First-principles data

We ran PBEsol on HSE06 geometries on the germanium–germanium complex (Ge_Al–Ge_Al) in corundum (aluminium oxide) (charge +1, spin 1/2, about C3 symmetry, nucleus: O with 3 Al at 1.85 to 2.00 Å and 1 Ge at 1.89 Å, 1.89 Å from the atom with the most spin, mean of 3 alike) (remark: this charge is never the stable one) and found that its ¹⁷O isotropic hyperfine coupling constant is -117 MHz, its A_dip(¹⁷O) (A∥ = A_iso + 2A_dip) is -17.9 MHz and its Voronoi spin population of the atom is 0.110 electrons. When the silicon–zirconium complex (Si_Hf–Zr_Hf) in monoclinic hafnium dioxide (charge +1, spin 1/2, about C1 symmetry, nucleus: O with 1 Si at 1.78 Å, 1 Hf at 2.39 Å and 1 Zr at 2.52 Å, 2.18 Å from the atom with the most spin) is calculated with PBEsol on HSE06 geometries, the ¹⁷O isotropic hyperfine coupling constant is -39.8 MHz, the A_dip(¹⁷O) (A∥ = A_iso + 2A_dip) is -63.6 MHz, the oxygen-17 quadrupole coupling constant (QCC) is 6.54 MHz and the Voronoi spin population of the atom is 0.409 electrons. We ran HSE06 hybrid DFT on the gallium–vacancy complex (Ga_Hf–V_O) in hafnium zirconate (HfZrO4) (space group Pc) (polar orthorhombic phase, Hf and Zr in alternate (001) planes, charge -2, spin 1/2, on the O site with 2 Hf and 1 Zr at a mean 2.11 Å, about C1 symmetry, nucleus: O with 2 Hf at 2.11 to 2.25 Å and 2 Zr at 2.16 to 2.20 Å, 2.2 Å from the atom with the most spin) and found that its ¹⁷O isotropic hyperfine coupling constant is -8.07 MHz, its A_dip(¹⁷O) (A∥ = A_iso + 2A_dip) is -5.32 MHz, its oxygen-17 quadrupole coupling constant (QCC) is 1.14 MHz, its EFG asymmetry (V_xx − V_yy)/V_zz is 0.80, its Voronoi spin population of the atom is 0.065 electrons and its N_s↑ − N_s↓ in the atom's PAW sphere is 0.001 electrons. We ran DD-PBE0 on HSE06 geometries on rhodium at the zirconium position (Rh_Zr) in monoclinic zirconium oxide (space group P21/c) (charge 0, spin 1/2, about C1 symmetry, nucleus: O with 1 Rh at 1.97 Å and 2 Zr at 2.17 to 2.21 Å, 1.97 Å from the atom with the most spin) and found that its ¹⁷O isotropic hyperfine coupling constant is -7.74 MHz, its A_dip(¹⁷O) (A∥ = A_iso + 2A_dip) is -18.5 MHz, its oxygen-17 quadrupole coupling constant (QCC) is -5.94 MHz and its Voronoi spin population of the atom is 0.108 electrons. When Pb on Ga's site in β-Ga2O3 (space group C2/m) (charge 0, spin 1/2, on the Ga site with 6 O at a mean 2.00 Å, about Cs symmetry, nucleus: O with 3 Ga at 1.87 to 2.07 Å and 1 Pb at 2.28 Å, 2.28 Å from the atom with the most spin) is calculated with DD-PBE0 on HSE06 geometries (remark: this charge is never the stable one), the ¹⁷O isotropic hyperfine coupling constant is -57.4 MHz, the A_dip(¹⁷O) (A∥ = A_iso + 2A_dip) is -14.3 MHz, the oxygen-17 quadrupole coupling constant (QCC) is -2.63 MHz and the Voronoi spin population of the atom is 0.085 electrons. When the fluorine–hydrogen complex (F_O–H_i) in hexagonal germanium oxide (charge +1, spin 1/2, about C1 symmetry, nucleus: O with 2 Ge at 1.75 to 1.76 Å, 1.76 Å from the atom with the most spin) is calculated with DD-PBE0 on HSE06 geometries (remark: this charge is never the stable one), the ¹⁷O isotropic hyperfine coupling constant is -43.0 MHz, the A_dip(¹⁷O) (A∥ = A_iso + 2A_dip) is -20.1 MHz, the oxygen-17 quadrupole coupling constant (QCC) is -6.79 MHz and the Voronoi spin population of the atom is 0.108 electrons. When the phosphorus–phosphorus complex (P_Si–P_Si) in hafnon (hafnium(IV) silicate) (charge +1, spin 1/2, about C1 symmetry, nucleus: O with 1 P at 1.60 Å and 2 Hf at 2.23 to 2.29 Å, 1.6 Å from the atom with the most spin) is calculated with HSE06 hybrid DFT (remark: this charge is never the stable one), the ¹⁷O isotropic hyperfine coupling constant is -20.6 MHz, the A_dip(¹⁷O) (A∥ = A_iso + 2A_dip) is -4.59 MHz, the oxygen-17 quadrupole coupling constant (QCC) is -5.92 MHz, the EFG asymmetry (V_xx − V_yy)/V_zz is 0.42, the Voronoi spin population of the atom is 0.028 electrons and the N_s↑ − N_s↓ in the atom's PAW sphere is 0.002 electrons. When Cu on Zn's site next to S on O's site in wurtzite ZnO (space group P63mc) (charge +2, spin 1/2, about C1 symmetry, nucleus: O with 1 Cu at 1.82 Å and 3 Zn at 1.97 to 2.03 Å, 1.82 Å from the atom with the most spin, mean of 2 alike) is calculated with DD-PBE0 on HSE06 geometries, the ¹⁷O isotropic hyperfine coupling constant is -18.5 MHz, the A_dip(¹⁷O) (A∥ = A_iso + 2A_dip) is -15.1 MHz, the oxygen-17 quadrupole coupling constant (QCC) is -1.43 MHz and the Voronoi spin population of the atom is 0.082 electrons.